First-principles data

r2SCAN run on Ce₃MgAlS₇ (space group P6₃) finished: G = 31.9 GPa, Young modulus = 80.8 GPa, Poisson's ratio σ = 0.27, ρ = 4.25 g cm⁻³, bulk modulus = 56.5 GPa, universal elastic anisotropy index = 0.61
r2SCAN run on La3PdAg (space group P-1) finished: G = 10.2 GPa, Young modulus = 28.3 GPa, Poisson's ratio σ = 0.39, ρ = 7.22 g cm⁻³, bulk modulus = 38.8 GPa, universal elastic anisotropy index = 1.1
r2SCAN+rVV10 run on LaPoCl (space group P4/nmm) finished: G = 28.7 GPa, Young modulus = 74.0 GPa, Poisson's ratio σ = 0.29, ρ = 7.17 g cm⁻³, bulk modulus = 58.4 GPa, universal elastic anisotropy index = 0.26
r2SCAN+rVV10 run on TiTeSe₄ (space group C2/m) finished: G = 22.2 GPa, Young modulus = 54.5 GPa, Poisson's ratio σ = 0.23, ρ = 5.40 g cm⁻³, bulk modulus = 26.1 GPa, universal elastic anisotropy index = 3.6
r2SCAN run on Ni6CuSn (space group P-6m2) finished: G = 68.4 GPa, Young modulus = 183 GPa, Poisson's ratio σ = 0.34, ρ = 9.46 g cm⁻³, bulk modulus = 187 GPa, universal elastic anisotropy index = 0.22
r2SCAN run on LaPdPtSi₂ (space group P4/nmm) finished: G = 60.8 GPa, Young modulus = 160 GPa, Poisson's ratio σ = 0.31, ρ = 9.00 g cm⁻³, bulk modulus = 143 GPa, universal elastic anisotropy index = 0.38
r2SCAN run on La₂AgSi₃ (space group Imm2) finished: G = 53.0 GPa, Young modulus = 132 GPa, Poisson's ratio σ = 0.24, ρ = 5.77 g cm⁻³, bulk modulus = 84.3 GPa, universal elastic anisotropy index = 0.34
r2SCAN run on La₄Mg₃Ni₂ (space group P2/m) finished: G = 13.7 GPa, Young modulus = 36.6 GPa, Poisson's ratio σ = 0.33, ρ = 5.08 g cm⁻³, bulk modulus = 36.1 GPa, universal elastic anisotropy index = 2.0
r2SCAN+rVV10 run on C₁₀H₉AgF₃N₃O₃S (space group P1̄) finished: G = 5.2 GPa, Young modulus = 14.2 GPa, Poisson's ratio σ = 0.35, ρ = 2.13 g cm⁻³, bulk modulus = 14.2 GPa, universal elastic anisotropy index = 4.5
r2SCAN+U+rVV10 run on AuTiF₆ (space group P1̄) finished: G = 11.8 GPa, Young modulus = 31.5 GPa, Poisson's ratio σ = 0.33, ρ = 5.49 g cm⁻³, bulk modulus = 28.8 GPa, universal elastic anisotropy index = 13
r2SCAN run on Rh₂AgSn₂ (space group P4/mbm) finished: G = 51.1 GPa, Young modulus = 138 GPa, Poisson's ratio σ = 0.35, ρ = 10.4 g cm⁻³, bulk modulus = 149 GPa, universal elastic anisotropy index = 0.21
r2SCAN run on MgCu₂In₂ (space group Pmmn) finished: G = 41.5 GPa, Young modulus = 106 GPa, Poisson's ratio σ = 0.27, ρ = 6.89 g cm⁻³, bulk modulus = 77.4 GPa, universal elastic anisotropy index = 0.25
r2SCAN run on RhCu2 (space group P-3m1) finished: G = 80.6 GPa, Young modulus = 213 GPa, Poisson's ratio σ = 0.32, ρ = 10.3 g cm⁻³, bulk modulus = 197 GPa, universal elastic anisotropy index = 1.0
r2SCAN run on CaLu₂O₄ (space group Pnma) finished: G = 74.6 GPa, Young modulus = 187 GPa, Poisson's ratio σ = 0.25, ρ = 8.20 g cm⁻³, bulk modulus = 122 GPa, universal elastic anisotropy index = 0.32 [observed: density = 8.09 g/cm³ (CaFe2O4 type, single crystal, X-ray diffraction)]
r2SCAN+rVV10 run on C₁₂H₁₄Cl₄N₄O₂Pt (space group P1̄) finished: G = 7.1 GPa, Young modulus = 18.9 GPa, Poisson's ratio σ = 0.34, ρ = 2.43 g cm⁻³, bulk modulus = 15.9 GPa, universal elastic anisotropy index = 11
r2SCAN run on CaAgP (space group Pnma) finished: G = 43.7 GPa, Young modulus = 109 GPa, Poisson's ratio σ = 0.25, ρ = 4.96 g cm⁻³, bulk modulus = 72.7 GPa, universal elastic anisotropy index = 0.06
r2SCAN run on TiAu₄Zn (space group C2/m) finished: G = 35.5 GPa, Young modulus = 98.8 GPa, Poisson's ratio σ = 0.39, ρ = 15 g cm⁻³, bulk modulus = 147 GPa, universal elastic anisotropy index = 4.2
r2SCAN run on HfZrPt (space group Pnma) finished: G = 42.8 GPa, Young modulus = 117 GPa, Poisson's ratio σ = 0.36, ρ = 12.5 g cm⁻³, bulk modulus = 137 GPa, universal elastic anisotropy index = 0.89
r2SCAN+U run on Y₄MgV₃O₁₂ (space group P1̄) finished: G = 91.5 GPa, Young modulus = 236 GPa, Poisson's ratio σ = 0.29, ρ = 5.38 g cm⁻³, bulk modulus = 184 GPa, universal elastic anisotropy index = 0.11
r2SCAN run on Ti12NiZn3 (space group P4/mmm) finished: G = 40.6 GPa, Young modulus = 109 GPa, Poisson's ratio σ = 0.34, ρ = 5.44 g cm⁻³, bulk modulus = 110 GPa, universal elastic anisotropy index = 0.31
r2SCAN run on ErRhB4 (space group Pbam) finished: G = 160 GPa, Young modulus = 388 GPa, Poisson's ratio σ = 0.21, ρ = 8.67 g cm⁻³, bulk modulus = 226 GPa, universal elastic anisotropy index = 0.23
r2SCAN run on Li₄RhH₄ (space group I4/m) finished: G = 28.9 GPa, Young modulus = 70.5 GPa, Poisson's ratio σ = 0.22, ρ = 2.81 g cm⁻³, bulk modulus = 42.1 GPa, universal elastic anisotropy index = 1.8 [observed: density = 2.707 g/cm³ (tetragonal, single crystal, single-crystal X-ray diffraction)]
r2SCAN run on KLaO₂ (space group R3̄m) finished: G = 38.5 GPa, Young modulus = 97.9 GPa, Poisson's ratio σ = 0.27, ρ = 4.69 g cm⁻³, bulk modulus = 67.5 GPa, universal elastic anisotropy index = 0.79 [observed: density = 4.72 g/cm³ (α-NaFeO2 type, X-ray density)]
r2SCAN run on Cr₃CN (space group Cmcm) finished: G = 113 GPa, Young modulus = 280 GPa, Poisson's ratio σ = 0.24, ρ = 6.35 g cm⁻³, bulk modulus = 179 GPa, universal elastic anisotropy index = 0.49